DFT results

At the v2-sregTM level, a (101) thin film of RuIrCu (approx. thickness 10 Å, Ag instead of the outermost Cu) shows a vacuum work function of 4.64 eV. According to r2SCAN, the (100) face of CoNiSi4 [Pmmn, #59] (7.5 Å thick) has a vacuum work function of 5.10 eV. According to r2SCAN, a (110) thin film of Ba3Ag5 (approx. thickness 9 Å, Sr instead of the outermost Ba) has a vacuum work function of 2.85 eV. According to HSE06, the (001) face of ScGe3 [Cmcm, #63] (9.5 Å thick) has a vacuum work function of 4.30 eV. According to LDA, the (001) face of Nb6WMo5 [Immm, #71] (13.6 Å thick) has a vacuum work function of 4.35 eV. According to HSE03, the (110) face of RhSn4 [I41/acd, #142] (4.4 Å thick) has a vacuum work function of 4.42 eV. According to HSE06, the (100) face of LaPt2ZnSi [P4/nmm, #129] (4.2 Å thick) has a vacuum work function of 3.63 eV. According to HSE06, the (11-20) face of TaCoNiSi3 [R3m, #160] (7.7 Å thick) has a vacuum work function of 4.55 eV. At the r²SCAN+SOC level, the (100) face of ordered Zr0.5Ti1.5Ge [I4mm, #107] (3.7 Å thick) shows a vacuum work function of 3.67 eV. At the r²SCAN+SOC level, the (100) face of ZrRu2Si2 [I4/mmm, #139] (8.1 Å thick) shows a vacuum work function of 4.75 eV. At the optB88-vdW level, a (100) thin film of Fe10Si (approximately 10 Å thick) shows a vacuum work function of 3.84 eV. At the TM level, the (110) surface of MgScCu2 [Fm-3m] (6.7 Å film) shows a vacuum work function of 3.73 eV. According to PBEsol, the (110) surface of MgHfPtZn [F-43m] (6.8 Å film) has a vacuum work function of 4.13 eV. According to r2SCAN, the (001) surface of Ba5As2 [C2/c] (4.3 Å film) has a vacuum work function of 2.07 eV. At the r2SCAN level, the (100) surface of Pd4AuSn [C2/m] (8.4 Å film) shows a vacuum work function of 4.46 eV. At the HSE06 level, the (110) surface of IrNiSi [F-43m] (15.4 Å film) shows a vacuum work function of 5.09 eV. At the HSE06 level, the (11-20) face of MgNi4P2 [R-3m, #166] (7.5 Å thick) shows a vacuum work function of 4.46 eV. According to LDA, the (311) face of γ′-Ni3Al [Pm-3m, #221] (6.4 Å thick) has a vacuum work function of 4.82 eV. At the PBEsol level, a (0001) thin film of Cu3Sn (approx. thickness 8 Å, In instead of the outermost Sn) shows a vacuum work function of 4.63 eV. According to r²SCAN+rVV10, the (001) face of TiCo [Cmcm, #63] (6.0 Å thick) has a vacuum work function of 4.43 eV. At the r²SCAN+SOC level, the (101) surface of KRh2P2 [I4/mmm] (3.7 Å film) (remark: doubtful) shows a vacuum work function of 4.23 eV. At the PBEsol level, the (100) face of V5Mo [Cmmm, #65] (4.2 Å thick) shows a vacuum work function of 4.70 eV. At the GAM level, the (11-20) face of LaIrZn [P-6m2, #187] (6.5 Å thick) shows a vacuum work function of 3.47 eV. At the HSE06 level, the (111) surface of Mg6Bi2N [Fm-3m] (5.2 Å film) shows a vacuum work function of 3.88 eV. At the HSE12s level, the (100) face of CaRuIrSi2 [I-4m2, #119] (8.2 Å thick) shows a vacuum work function of 4.27 eV. According to HISS, the (100) face of LaCu2P2 [I4/mmm, #139] (11.6 Å thick) has a vacuum work function of 4.15 eV. At the r²SCAN+rVV10 level, the (11-20) surface of Pd2NiAu [R-3m] (5.5 Å film) shows a vacuum work function of 4.87 eV. According to r2SCAN, a (110) thin film of Ru4RhAl5 (~9 Å thick ({310} of the parent cubic lattice), outermost Al replaced by Ga) has a vacuum work function of 4.25 eV. According to HSE06, the (101) surface of CaTaGe [P4/nmm] (10.8 Å film) has a vacuum work function of 2.35 eV. At the PBEsol level, the (010) surface of Fe4Ni5 [Immm] (8.8 Å film) (remark: doubtful: a label or description may not fit the structure that was computed) shows a vacuum work function of 4.32 eV. According to r2SCAN, the (100) face of CeRuAsO [P4/nmm, #129] (4.1 Å thick) (remark: doubtful) has a vacuum work function of 4.20 eV. At the LDA level, the (11-20) face of Zr4SnC2Sb [P-6m2, #187] (6.7 Å thick) shows a vacuum work function of 3.76 eV.